C11b Hf₂Cu (-0.8% isotropic strain within the (001) plane) was studied in PBEsol, where its lowest q = 0 optical phonon frequency ν_opt (minus sign if imaginary) equals 125.9 1/cm.
CoPdNi₂ (space group No. 139) was studied in EAM (force field), where its lowest q = 0 optical phonon frequency ν_opt (minus sign if imaginary) equals 156.8 1/cm.
Within PET-OMAD-S (machine-learned potential), ordered Ba₀.₇₅Sr₀.₂₅Si₂ (space group No. 65) is found to have a lowest q = 0 optical phonon frequency ν_opt (minus sign if imaginary) of -70.73 1/cm.
Within MACE-MPA-0 (machine-learned potential), CaCO3 (space group R3m) is found to have a lowest q = 0 optical phonon frequency ν_opt (minus sign if imaginary) of -124.9 1/cm.
Within AM05, TiMo (space group No. 65) (shear strain of +3.6% between the [100] and [010] directions) is found to have a lowest q = 0 optical phonon frequency ν_opt (minus sign if imaginary) of 176.6 1/cm.
Within PBEsol, CsRbClI (space group P4mm) (-2.4% biaxial strain in the (001) plane) is found to have a lowest q = 0 optical phonon frequency ν_opt (minus sign if imaginary) of 23.55 1/cm, a mean electronic dielectric constant ε_∞ of 2.634, a directionally averaged long-wavelength refractive index of 1.623 and a signed birefringence (n_ε − n_ω) of -0.028.
Within PBEsol, Ca₃P₂ (space group No. 164) (+1% [112̄0] uniaxial strain) is found to have a lowest q = 0 optical phonon frequency ν_opt (minus sign if imaginary) of 145.3 1/cm, a mean electronic dielectric constant ε_∞ of 8.062 and a directionally averaged long-wavelength refractive index of 2.839.
Within PBEsol, SnZr2O6 (space group C2) is found to have a lowest q = 0 optical phonon frequency ν_opt (minus sign if imaginary) of 58.78 1/cm.